DFT results

Calculations on Al on Si's site next to interstitial H in diamond cubic Si [Fd-3m] (charge 0, Cs symmetry) with PBEsol at r2SCAN's lattice yield a bond length H-Si (at the defect, 64-site cell, one k-point) of 1.569 Å and a bond length Al-H (at the defect, 64-site cell, one k-point) of 1.715 Å.